Computed values

Cu2HgSnS3Te (Cm, No. 8), As replacing S (site 2 of 2), 1 out of 12 by DFT-PBEsol → energy of substitution 0.9 eV
Ti3GaC(100) slab (P4/mbm, No. 127), film thickness 8.7 Å by DFT-PBEsol → vacuum work function 2.6 eV
Y2Rh4AlGe3 (P-4m2, No. 115) by DFT-PBEsol → B_0 152 GPa
Hf2VTa2C5 (Cm, No. 8) by DFT-HSE06 → calculated band gap E_g 0.0 eV
Ba2OHI(100) slab (C2/m, No. 12), film thickness 6.1 Å by DFT-r2SCAN → surface formation energy 0.3 J/m^2
V5S4 (I4/m), Na substituting for V (7-fold site), 1 in 15 by DFT-r2SCAN → energy of substitution 1.4 eV
MgNi2H3(110) slab (Cmce, No. 64), film thickness 4.0 Å by EV93 → D(E) averaged from about 0.2 eV below to about 0.2 eV above E_F 0.329 states/eV per atom
AgBi2O3F (P2_1/m, No. 11) by DFT-r2SCAN → length of lattice vector a 7.694 Å, b-axis lattice constant 3.553 Å, c-axis lattice parameter 8.592 Å
Ga2S2Te (R-3m, No. 166), sheet, layer count 1 by r²SCAN-L → D(E) averaged from about 0.2 eV below to about 0.2 eV above E_F 0.233 states/eV per atom
LiSrBi (Pnma) by DFT-r2SCAN → V/N 29 A^3/atom
TaNi4Ga(100) slab (C2/m, No. 12), film thickness 4.2 Å by DFT-PBEsol → D(E) averaged from about 0.2 eV below to about 0.2 eV above E_F 0.641 states/eV per atom
HfVGe (P4/nmm, No. 129) by r²SCAN+SOC → V/N 16 A^3/atom